Computed values

Crystal, Case, Method, Highest occupied orbital energy (0.25 Å apart) [eV], Highest occupied orbital energy (0.3 Å apart) [eV], Highest occupied orbital energy (0.35 Å apart) [eV], Highest occupied orbital energy (0.4 Å apart) [eV], Highest occupied orbital energy (0.45 Å apart) [eV], Highest occupied orbital energy (0.5 Å apart) [eV]
an isolated pair of neutral Sc and Ag atoms, lowest electronic state found, scalar-relativistic r2SCAN, -4.06, -6.93, -6.26, -4.24, -1.79, -2.56